tetragonal ordered RbIn0.5Al0.5Se2 in I-42m, tetragonal | PBEsol (remark: without LO-TO splitting) | maximum zone-center phonon frequency (no LO-TO splitting): 346 cm⁻¹